Crystal	Space group	System	Functional	Mean distance to the closest neighbouring atom [angstrom]	Shortest Cl–neighbor distance in the first coordination shell [angstrom]	Largest Cl–ligand distance in the first coordination shell [angstrom]
AgInAsCl	I212121	-1.5% biaxial strain in the (001) plane, other dimensions held	GGA-PBEsol	2.556	2.677	2.739